Relaxed structures from a DFT study of interstitial Be at the As core of the 30° Shockley partial in BAs (F-43m)

They can include metastable forms and reference structures, such as a clean host or a free molecule. Learned potentials proposed many of the starting structures, and made any amorphous part.

The defect in the dipole's cell (As288B288Be, charge +2), relaxed in r2SCAN:
577
Lattice="18.0959 -16.6167 0.8433 17.1672 16.6167 -0.6945 0 0 13.5337" pbc="T T T"
As 10.562 7.964 -0.262
B 12.54 8.641 -0.167
B 24.258 8.633 -0.211
B 14.589 3.109 -0.055
As 14.536 5.18 -0.11
As 20.4 5.176 -0.092
B 16.491 5.867 -0.09
B 22.338 5.873 -0.137
As 16.469 7.939 -0.103
As 22.319 7.933 -0.147
B 18.424 8.624 -0.1
As 12.55 10.725 -0.146
As 18.426 10.694 -0.076
B 14.528 11.4 -0.085
B 20.379 11.378 -0.096
As 18.512 2.413 -0.019
B 20.446 3.109 -0.046
As 20.401 13.45 -0.041
As 14.572 13.475 -0.017
B 16.548 14.167 0.007
As 16.665 -0.352 0.089
B 12.803 0.33 0.078
B 18.594 0.342 0.068
B 22.654 -2.406 0.223
As 10.913 -0.395 0.161
B 10.939 -2.479 0.258
As 24.71 -5.846 0.378
B 9.051 -5.309 0.402
As 9.054 -3.29 0.399
As 26.688 -3.014 0.421
As 7.09 -5.942 0.499
B 26.683 -5.128 0.472
B 5.176 -2.483 0.606
As 5.221 -0.38 0.746
B 28.709 -2.373 0.774
B 3.341 0.35 0.827
As 34.773 -0.356 0.971
B 32.857 0.353 1.017
As 3.535 2.433 1.012
B 5.535 3.128 1.11
As 28.854 -0.294 1.155
As 5.587 5.199 1.166
B 29.114 3.184 1.295
As 29.138 5.232 1.323
B 7.562 5.869 1.341
B 25.252 5.909 1.443
B 9.57 8.667 1.394
As 9.663 2.361 1.529
As 27.181 2.521 1.487
As 11.577 5.175 1.506
As 23.322 5.191 1.541
As 13.523 7.95 1.543
As 25.239 7.956 1.451
As 21.436 2.42 1.646
B 11.618 3.097 1.569
B 23.361 3.126 1.583
As 17.474 5.175 1.612
B 13.541 5.872 1.56
B 19.42 5.864 1.6
As 19.398 7.931 1.588
B 15.488 8.632 1.584
B 21.345 8.617 1.557
As 15.497 10.707 1.609
As 21.342 10.679 1.576
B 17.46 11.392 1.626
B 21.532 0.349 1.729
As 15.58 2.412 1.665
B 17.523 3.105 1.661
As 17.498 13.466 1.687
B 19.457 14.159 1.677
B 17.748 -13.471 1.845
As 8.093 -0.571 1.754
As 13.751 -0.363 1.807
As 19.601 -0.348 1.761
As 25.398 -0.294 1.752
B 9.903 0.306 1.812
B 15.68 0.342 1.771
As 15.79 -14.173 1.854
As 17.791 -11.4 1.907
B 19.752 -10.706 1.928
B 15.862 -7.943 1.946
As 15.848 -5.876 1.934
B 17.793 -5.182 1.923
As 17.751 -3.112 1.874
B 13.838 -2.434 1.887
B 19.695 -2.419 1.87
B 13.912 -10.698 1.958
As 13.917 -8.636 1.977
As 19.772 -8.631 1.95
B 21.735 -7.943 1.996
As 21.734 -5.865 1.974
B 11.944 -5.213 1.992
B 23.697 -5.171 2.036
As 11.915 -3.147 1.953
As 23.667 -3.09 1.964
B 25.62 -2.357 2.022
As 25.694 -8.647 2.144
B 10.022 -7.984 2.078
As 10.016 -5.936 2.086
B 8.068 -2.576 2.08
As 27.679 -5.848 2.209
B 6.118 -5.26 2.213
B 27.168 0.569 2.174
As 6.129 -3.208 2.251
B 29.667 -5.19 2.377
B 6.347 0.314 2.411
As 29.707 -3.11 2.45
B 31.712 -2.439 2.526
As 2.381 -0.363 2.503
B 0.464 0.35 2.55
As 31.904 -0.354 2.695
B 30.028 0.349 2.775
As 6.553 2.383 2.777
As 30.08 2.453 2.927
B 28.168 5.921 3.036
B 8.571 3.036 3.103
B 26.208 3.285 3.139
As 8.582 5.144 3.065
As 26.207 5.288 3.132
As 10.557 7.959 3.12
B 10.558 5.862 3.154
B 22.345 5.871 3.245
As 22.322 7.933 3.236
B 12.532 8.642 3.218
B 24.266 8.623 3.171
As 12.546 10.727 3.24
As 12.625 2.401 3.313
As 24.326 2.457 3.279
B 14.577 3.105 3.331
B 20.452 3.107 3.336
As 14.53 5.178 3.273
As 20.405 5.175 3.29
B 16.486 5.866 3.293
As 16.468 7.938 3.28
B 18.424 8.625 3.283
As 18.429 10.696 3.306
B 14.523 11.401 3.303
B 20.383 11.382 3.286
As 20.415 13.454 3.339
B 18.614 0.343 3.446
B 24.362 0.367 3.391
As 18.516 2.413 3.364
As 14.565 13.477 3.373
B 16.54 14.167 3.397
As 18.697 -14.176 3.525
As 16.682 -0.351 3.469
As 22.477 -0.336 3.459
B 12.742 0.332 3.483
B 14.848 -13.463 3.574
B 20.671 -13.472 3.553
As 14.877 -11.395 3.628
As 20.724 -11.4 3.618
B 16.826 -10.704 3.609
As 16.837 -8.633 3.633
B 18.79 -7.942 3.637
As 18.78 -5.871 3.624
B 14.867 -5.189 3.627
B 20.734 -5.181 3.645
As 14.827 -3.121 3.581
As 20.693 -3.11 3.588
B 10.925 -2.461 3.645
B 16.761 -2.422 3.554
B 22.64 -2.406 3.61
As 10.812 -0.396 3.562
B 22.698 -10.714 3.685
As 11.003 -8.653 3.745
As 22.727 -8.631 3.701
B 12.942 -7.951 3.681
As 12.93 -5.89 3.672
B 24.701 -7.944 3.799
As 24.711 -5.848 3.762
B 9.027 -5.243 3.791
As 9.015 -3.177 3.79
As 26.703 -3.028 3.798
As 7.089 -5.938 3.882
B 26.689 -5.133 3.852
B 5.204 -2.483 3.987
B 27.229 0.565 3.998
B 28.737 -2.39 4.136
As 5.337 -0.396 4.099
B 3.412 0.341 4.181
As 34.748 -0.356 4.38
As 28.987 -0.318 4.416
B 32.827 0.352 4.431
As 3.552 2.428 4.381
B 5.547 3.111 4.453
As 5.593 5.193 4.532
B 29.134 3.192 4.646
As 27.214 2.513 4.717
As 29.144 5.237 4.696
B 7.574 5.865 4.697
B 9.566 8.669 4.775
As 9.625 2.354 4.898
As 11.563 5.168 4.882
As 23.32 5.193 4.933
B 13.531 5.866 4.943
B 25.25 5.912 4.856
As 13.52 7.945 4.924
As 25.239 7.959 4.853
B 21.343 8.615 4.94
As 25.525 -0.279 5.012
As 15.58 2.413 5.045
As 21.431 2.42 5.038
B 11.596 3.086 4.954
B 17.523 3.105 5.042
B 23.355 3.128 4.974
As 17.474 5.175 4.993
B 19.42 5.863 4.981
As 19.397 7.93 4.97
B 15.487 8.629 4.966
As 15.498 10.704 4.99
As 21.338 10.676 4.96
B 17.462 11.391 5.007
B 15.688 0.342 5.142
B 21.513 0.348 5.138
As 17.503 13.464 5.066
B 19.463 14.158 5.055
As 15.782 -14.173 5.245
B 17.742 -13.471 5.234
As 13.766 -0.361 5.17
As 19.589 -0.348 5.164
B 9.794 0.3 5.25
As 17.789 -11.399 5.291
B 13.916 -10.694 5.338
B 19.75 -10.704 5.308
As 19.772 -8.63 5.333
B 15.863 -7.942 5.33
As 15.848 -5.875 5.319
B 17.792 -5.182 5.307
As 11.917 -3.144 5.329
As 17.749 -3.112 5.259
As 23.679 -3.077 5.342
B 13.841 -2.432 5.266
B 19.692 -2.419 5.257
As 13.919 -8.634 5.36
B 21.737 -7.939 5.374
As 10.017 -5.937 5.449
As 21.737 -5.86 5.356
B 11.945 -5.212 5.37
B 23.703 -5.162 5.415
B 25.645 -2.343 5.384
As 25.694 -8.652 5.521
B 10.023 -7.984 5.451
B 8.042 -2.568 5.546
As 27.676 -5.846 5.594
B 6.113 -5.266 5.601
As 6.115 -3.217 5.648
B 29.66 -5.184 5.766
As 29.694 -3.099 5.846
B 6.233 0.331 5.848
B 31.692 -2.432 5.918
As 8.034 -0.565 5.906
As 2.411 -0.365 5.86
B 0.496 0.35 5.914
As 31.807 -0.341 6.11
B 29.857 0.384 6.198
As 6.525 2.394 6.152
As 30.031 2.465 6.318
As 8.576 5.147 6.431
B 28.174 5.908 6.417
B 8.556 3.042 6.482
B 26.27 3.115 6.511
As 26.242 5.197 6.508
B 10.555 5.861 6.534
As 10.557 7.958 6.498
B 22.338 5.873 6.629
As 22.319 7.933 6.62
B 12.533 8.64 6.599
B 24.258 8.633 6.555
As 12.548 10.724 6.619
B 24.512 0.38 6.739
As 12.629 2.403 6.688
As 18.511 2.413 6.748
As 24.349 2.439 6.654
B 14.579 3.108 6.714
B 20.445 3.109 6.721
As 14.533 5.179 6.653
As 20.4 5.176 6.674
B 16.488 5.867 6.676
As 16.468 7.938 6.662
B 18.423 8.623 6.667
As 18.426 10.694 6.69
B 14.526 11.4 6.682
B 20.378 11.378 6.67
As 20.4 13.449 6.725
As 14.572 13.475 6.749
As 22.559 -0.336 6.82
B 12.798 0.334 6.847
B 18.593 0.342 6.834
B 16.548 14.167 6.774
As 18.706 -14.176 6.903
B 20.678 -13.475 6.922
B 16.756 -2.423 6.938
As 10.905 -0.384 6.922
As 16.664 -0.352 6.855
B 14.825 -13.47 6.962
As 14.868 -11.399 7.013
As 20.727 -11.402 6.993
B 16.821 -10.706 6.993
B 22.699 -10.716 7.048
As 16.836 -8.635 7.016
B 18.79 -7.942 7.019
As 18.782 -5.869 7.007
B 14.862 -5.189 7.01
B 20.738 -5.178 7.027
As 14.822 -3.121 6.965
As 20.7 -3.105 6.969
B 10.936 -2.471 7.027
B 22.654 -2.406 6.99
As 10.997 -8.653 7.128
As 22.727 -8.632 7.078
B 12.939 -7.954 7.064
As 12.924 -5.891 7.056
As 24.708 -5.845 7.144
B 24.699 -7.942 7.172
B 9.051 -5.307 7.168
B 26.682 -5.126 7.237
As 9.053 -3.288 7.163
As 26.688 -3.013 7.188
As 7.09 -5.942 7.264
B 5.175 -2.483 7.372
B 28.709 -2.373 7.541
As 5.22 -0.382 7.498
B 3.341 0.349 7.592
As 34.773 -0.356 7.737
B 32.858 0.354 7.785
As 3.533 2.431 7.767
B 5.529 3.124 7.819
As 28.854 -0.294 7.922
As 5.582 5.198 7.905
B 7.556 5.876 8.049
B 29.114 3.184 8.062
As 29.138 5.232 8.09
B 25.252 5.909 8.21
As 25.239 7.956 8.217
B 9.569 8.668 8.153
As 9.65 2.366 8.268
As 27.181 2.521 8.254
B 11.611 3.098 8.341
B 23.361 3.126 8.35
As 11.578 5.176 8.256
As 23.322 5.191 8.308
B 13.541 5.872 8.326
As 13.523 7.95 8.306
B 21.345 8.617 8.324
As 21.341 10.678 8.342
As 15.58 2.412 8.429
As 21.436 2.42 8.413
B 17.523 3.105 8.427
As 17.474 5.174 8.377
B 19.421 5.863 8.366
As 19.398 7.93 8.354
B 15.489 8.632 8.35
As 15.497 10.707 8.375
B 17.46 11.392 8.392
B 19.457 14.158 8.444
As 8.095 -0.577 8.509
As 19.601 -0.348 8.528
As 25.398 -0.294 8.519
B 15.68 0.342 8.538
B 21.533 0.349 8.495
As 17.498 13.466 8.454
As 15.79 -14.173 8.622
B 17.749 -13.471 8.61
As 17.751 -3.112 8.64
B 19.695 -2.419 8.637
As 13.751 -0.363 8.571
B 9.898 0.312 8.587
As 17.791 -11.4 8.672
B 13.912 -10.698 8.725
B 19.751 -10.706 8.684
As 13.917 -8.636 8.743
As 19.771 -8.632 8.714
B 15.862 -7.943 8.712
As 15.848 -5.876 8.701
As 21.733 -5.864 8.739
B 17.794 -5.182 8.689
As 11.915 -3.147 8.717
As 23.666 -3.09 8.732
B 13.838 -2.434 8.654
B 10.022 -7.984 8.845
B 21.734 -7.942 8.752
B 11.944 -5.213 8.758
B 23.697 -5.171 8.801
B 8.068 -2.58 8.847
B 25.62 -2.357 8.788
As 25.693 -8.642 8.898
As 10.016 -5.936 8.852
B 27.168 0.569 8.941
As 27.679 -5.847 8.973
B 6.118 -5.262 8.98
As 6.128 -3.211 9.015
B 29.667 -5.19 9.143
As 29.707 -3.109 9.217
B 6.342 0.281 9.172
B 31.712 -2.439 9.293
As 2.38 -0.363 9.266
B 0.464 0.349 9.317
As 31.904 -0.354 9.462
B 30.028 0.349 9.542
As 6.52 2.352 9.488
As 30.08 2.453 9.695
As 8.61 5.2 9.767
B 28.168 5.92 9.803
B 8.563 3.028 9.869
B 26.208 3.285 9.906
As 26.207 5.288 9.899
B 10.597 5.871 9.923
As 10.562 7.968 9.882
B 24.266 8.622 9.938
As 24.326 2.457 10.045
As 14.535 5.178 10.037
B 22.345 5.871 10.012
As 16.469 7.938 10.045
As 22.322 7.932 10.003
B 12.54 8.644 9.984
B 18.425 8.624 10.05
As 12.546 10.729 10.006
As 12.634 2.4 10.071
As 18.518 2.413 10.13
B 14.584 3.106 10.097
B 20.453 3.107 10.103
As 20.405 5.175 10.057
B 16.489 5.867 10.059
As 18.429 10.695 10.072
B 14.525 11.402 10.07
B 20.383 11.38 10.052
As 14.565 13.477 10.14
As 20.414 13.452 10.105
As 16.683 -0.351 10.235
As 22.477 -0.336 10.226
B 18.615 0.343 10.213
B 24.361 0.367 10.158
B 16.54 14.167 10.164
As 18.696 -14.177 10.293
B 14.848 -13.463 10.341
B 20.675 -13.472 10.31
As 14.828 -3.122 10.347
B 16.762 -2.422 10.32
As 10.816 -0.402 10.323
B 12.745 0.33 10.251
As 14.877 -11.395 10.396
As 20.716 -11.401 10.379
B 16.826 -10.704 10.375
B 22.688 -10.708 10.41
As 16.837 -8.634 10.399
B 12.942 -7.951 10.447
B 18.791 -7.942 10.402
As 12.93 -5.891 10.438
As 18.78 -5.871 10.391
B 14.867 -5.19 10.393
B 20.734 -5.182 10.411
As 20.693 -3.11 10.355
B 10.926 -2.467 10.412
B 22.64 -2.406 10.377
As 11.003 -8.653 10.512
As 22.723 -8.625 10.462
As 24.712 -5.848 10.53
B 24.7 -7.95 10.557
As 7.089 -5.939 10.649
B 9.027 -5.246 10.557
B 26.689 -5.135 10.618
As 9.016 -3.18 10.555
As 26.702 -3.028 10.565
B 5.203 -2.493 10.753
B 27.229 0.565 10.765
B 28.737 -2.391 10.903
As 5.332 -0.408 10.86
B 3.412 0.336 10.948
As 34.748 -0.356 11.147
As 28.987 -0.318 11.183
B 32.827 0.352 11.198
As 3.538 2.424 11.151
B 5.548 3.102 11.204
As 5.537 5.226 11.294
B 29.134 3.192 11.413
Be 7.544 3.814 11.425
As 27.213 2.513 11.484
As 29.144 5.237 11.463
B 7.583 5.863 11.461
B 9.574 8.663 11.544
As 11.58 5.172 11.649
B 25.25 5.912 11.623
As 25.239 7.958 11.621
As 9.677 2.324 11.684
B 11.631 3.095 11.72
B 23.355 3.128 11.741
As 23.32 5.193 11.7
B 13.545 5.87 11.71
B 19.421 5.863 11.748
As 13.524 7.948 11.691
As 19.398 7.929 11.737
B 15.491 8.63 11.733
B 21.343 8.615 11.707
As 21.338 10.675 11.728
As 25.525 -0.279 11.779
As 15.585 2.412 11.81
As 21.431 2.421 11.805
B 17.526 3.105 11.809
As 17.476 5.175 11.76
As 15.5 10.705 11.757
B 17.464 11.391 11.774
As 17.503 13.464 11.834
B 19.464 14.157 11.822
As 13.77 -0.363 11.936
As 19.589 -0.348 11.931
B 15.691 0.342 11.908
B 21.513 0.349 11.905
As 15.782 -14.173 12.013
B 17.743 -13.471 12.001
As 17.75 -3.113 12.026
B 13.842 -2.434 12.032
B 19.692 -2.42 12.024
B 9.797 0.267 12.019
As 17.789 -11.399 12.059
B 13.916 -10.694 12.105
B 19.752 -10.704 12.075
As 13.919 -8.634 12.127
As 19.771 -8.629 12.1
B 15.863 -7.942 12.096
B 21.736 -7.942 12.141
As 15.848 -5.875 12.086
As 21.737 -5.861 12.123
B 11.947 -5.215 12.136
B 17.793 -5.183 12.074
As 11.919 -3.148 12.094
As 23.679 -3.077 12.11
B 10.023 -7.985 12.218
As 10.018 -5.938 12.216
B 23.704 -5.163 12.183
B 25.645 -2.344 12.152
As 25.693 -8.64 12.291
B 8.043 -2.577 12.312
As 27.674 -5.846 12.361
B 6.113 -5.268 12.368
As 6.115 -3.22 12.416
B 29.661 -5.186 12.533
As 29.693 -3.1 12.613
As 2.411 -0.364 12.631
B 6.232 0.298 12.603
B 31.692 -2.433 12.685
As 8.038 -0.579 12.683
B 0.495 0.35 12.681
As 31.806 -0.341 12.877
B 29.857 0.383 12.965
As 6.507 2.347 12.98
As 30.031 2.465 13.085
B 28.173 5.908 13.184
B 8.594 3.031 13.267
B 26.269 3.115 13.278
As 8.607 5.167 13.26
As 26.242 5.197 13.275
B 10.591 5.868 13.304
As 24.349 2.439 13.421
B 24.512 0.38 13.506
As 12.642 2.4 13.461
As 22.558 -0.336 13.587
As 18.707 -14.177 13.67
B 14.824 -13.47 13.729
B 20.683 -13.473 13.7
As 14.822 -3.121 13.732
As 20.7 -3.105 13.736
B 16.756 -2.423 13.705
As 14.868 -11.398 13.78
As 20.721 -11.401 13.766
B 16.822 -10.706 13.761
As 16.836 -8.634 13.783
B 12.939 -7.954 13.831
B 18.791 -7.942 13.788
As 12.925 -5.891 13.823
As 18.782 -5.87 13.774
B 14.863 -5.19 13.777
B 20.738 -5.179 13.795
B 22.695 -10.713 13.853
As 10.997 -8.653 13.895
As 22.725 -8.627 13.851
B 24.7 -7.95 13.953
